Formula	Symmetry	System	Theory	Remark	Result	experimental value
LaGdGa2Al6	Amm2	-	PBEsol	-	mean Gd–neighbor distance (16 nearest neighbors) 3.357 angstrom	-
Mg₂PdPt	No. 139	-	HSE06	-	theoretical E_gap 0.00 eV	-
CdPbS₃Sn	No. 156	(0001) plane strained biaxially by +1.5%	r²SCAN	-	E_strained − E_unstrained 3.111 meV atom⁻¹; mean in-plane normal stress in the tension-positive convention 1.396 GPa	-
BeGeHgS₄	No. 82	-	PBEsol	without LO-TO splitting	highest phonon wavenumber at q = 0 (without LO–TO splitting) 548 cm⁻¹	-
LiLuPtSn	F-43m	-	HISS+SOC	-	theoretical smallest valence-to-conduction band gap at the same k-point 1.676 eV; harmonic average of the effective mass of holes over crystal directions 0.237 m₀	-
iridium monosilicide	No. 129	-	PET-OMat-S (machine-learned potential)	without LO-TO splitting	highest phonon wavenumber at q = 0 (without LO–TO splitting) 374 cm⁻¹	-
Sn	P-62m	-	HSE06	-	theoretical E_gap 0.00 eV	Sn (α (gray tin), Fd-3m): band gap = 0.0 eV (zero-gap)
CdGeK₂S₄	No. 5	cell parameters taken from K₂CdSnS₄	PBEsol	without LO-TO splitting	highest phonon wavenumber at q = 0 (without LO–TO splitting) 367 cm⁻¹	-
BaCuSn₂	No. 166	-	r²SCAN+SOC	-	V/N 28.0 A^3/atom	-
I₆K₃Y	No. 148	-	r²SCAN	-	formation enthalpy -1.82 eV atom⁻¹	-
AsRb₂SbSr₂	No. 99	-	PBEsol	-	C13 13.33 GPa; C33 29.57 GPa; C44 4.25 GPa; ν_VRH 0.310; polycrystalline longitudinal sound velocity 2.760 km s⁻¹; S-wave velocity of the polycrystalline material 1.449 km s⁻¹	-
YScSi	P4/nmm	-	SCAN	-	V/N 22.7 A^3/atom	-
CoNiCuSn	Pmmm	-	rVV10	-	density of states N(E) averaged over approximately E_F ± 0.4 eV 0.840 states/eV per atom	-
GaN₂Y	No. 10	-	PBEsol	-	theoretical E_gap 0.90 eV	-
As₃Hf₂Si	No. 115	-	SevenNet-0 (machine-learned potential)	-	formation enthalpy -0.74 eV atom⁻¹	-
CuBS2	I-42d	+3% biaxial strain in the (110) plane	MS-PBEl	-	V/N 14.8 A^3/atom	-
cubic CdO2	Pa-3	-	optPBE-vdW	-	theoretical E_gap 1.35 eV	-
Ca₄MgS₃Te₂	No. 44	-	LDA	-	V/N 24.4 A^3/atom	-
HfMo₅Nb₂	No. 139	-	PET-OMAD-S (machine-learned potential)	-	C44 43.28 GPa; ν_VRH 0.368; polycrystalline longitudinal sound velocity 5.108 km s⁻¹; S-wave velocity of the polycrystalline material 2.332 km s⁻¹; Debye temperature from elastic constants 308.5 K	-
SiGe9	I-4m2	-1.6% uniaxial strain along [110]	HSE06	-	theoretical E_gap 0.82 eV	-
MgRh₅	No. 189	(0001) plane strained biaxially by +2%	PBEsol	-	lowest ω_opt(Γ) (< 0 if imaginary) 126.4 cm⁻¹	-
CsO₃RbSn₂	No. 166	(101̄0) plane strained biaxially by -2.4%	HISS	-	lowest ω_opt(Γ) (< 0 if imaginary) 53.18 cm⁻¹	-
Ba4MgZn3Ge4	I-42m	-	r²SCAN	-	unit-cell edge length a 6.466 angstrom; c lattice constant 15.46 angstrom; crystal density 5.448 g/cc; nearest-neighbor distance averaged over all atoms 2.920 angstrom	-
Ba₃Lu₄O₉	No. 146	(101̄0) plane strained biaxially by +1.2%	PBEsol	-	lowest ω_opt(Γ) (< 0 if imaginary) 33.60 cm⁻¹; average high-frequency dielectric constant 4.378; static refractive index n(0) averaged over directions 2.092	-